## Li4TaO5 (I4/m)
r²SCAN results
imaginary part of the interband dielectric function at 0.5 eV: 14
imaginary part of the interband dielectric function at 0.75 eV: 11
imaginary part of the interband dielectric function at 1 eV: 7.9
imaginary part of the interband dielectric function at 1.25 eV: 4.5
imaginary part of the interband dielectric function at 1.5 eV: 2.3
imaginary part of the interband dielectric function at 2 eV: 0.64

## ScMgIn2 (Cmcm)
r²SCAN results
imaginary part of the interband dielectric function at 0.5 eV: 39
imaginary part of the interband dielectric function at 0.75 eV: 33
imaginary part of the interband dielectric function at 1 eV: 44
imaginary part of the interband dielectric function at 1.25 eV: 36
imaginary part of the interband dielectric function at 1.5 eV: 34
imaginary part of the interband dielectric function at 2 eV: 23

## TaWTe4 (Cm)
r2SCAN+rVV10 results
imaginary part of the interband dielectric function at 0.5 eV: 17
imaginary part of the interband dielectric function at 0.75 eV: 19
imaginary part of the interband dielectric function at 1 eV: 18
imaginary part of the interband dielectric function at 1.25 eV: 13
imaginary part of the interband dielectric function at 1.5 eV: 10
imaginary part of the interband dielectric function at 2 eV: 8.9

## BaLa(BO3)2 (R-3)
r²SCAN results
imaginary part of the interband dielectric function at 0.5 eV: 0.03
imaginary part of the interband dielectric function at 0.75 eV: 0.07
imaginary part of the interband dielectric function at 1 eV: 1.9
imaginary part of the interband dielectric function at 1.25 eV: 3.9
imaginary part of the interband dielectric function at 1.5 eV: 2.8
imaginary part of the interband dielectric function at 2 eV: 0.47

## La2Rh4AlGe3 (P-4m2)
r²SCAN results
imaginary part of the interband dielectric function at 0.5 eV: 68
imaginary part of the interband dielectric function at 0.75 eV: 54
imaginary part of the interband dielectric function at 1 eV: 36
imaginary part of the interband dielectric function at 1.25 eV: 23
imaginary part of the interband dielectric function at 1.5 eV: 18
imaginary part of the interband dielectric function at 2 eV: 14

## CaLaNiPd (Amm2)
r²SCAN results
imaginary part of the interband dielectric function at 3 eV: 11
imaginary part of the interband dielectric function at 5 eV: 4.8

## Ti3CuZn2 (P4/mmm)
r²SCAN results
imaginary part of the interband dielectric function at 3 eV: 14
imaginary part of the interband dielectric function at 5 eV: 6.3

## Ta4WC5 (R-3m)
r²SCAN results
imaginary part of the interband dielectric function at 3 eV: 6.8
imaginary part of the interband dielectric function at 5 eV: 13

## La2Rh2GeSi (P4mm)
r²SCAN results
imaginary part of the interband dielectric function at 3 eV: 14
imaginary part of the interband dielectric function at 5 eV: 8.1

## DyAuAl (Pnma)
r²SCAN results
imaginary part of the interband dielectric function at 3 eV: 8.8
imaginary part of the interband dielectric function at 5 eV: 8.5

## VMn2Zn (P4/mmm)
r²SCAN results
imaginary part of the interband dielectric function at 0.5 eV: 3.8
imaginary part of the interband dielectric function at 0.75 eV: 11
imaginary part of the interband dielectric function at 1 eV: 17
imaginary part of the interband dielectric function at 1.25 eV: 14
imaginary part of the interband dielectric function at 1.5 eV: 21
imaginary part of the interband dielectric function at 2 eV: 20

## MnRh4Al3 (I4/mmm)
r²SCAN results
imaginary part of the interband dielectric function at 3 eV: 13
imaginary part of the interband dielectric function at 5 eV: 7.2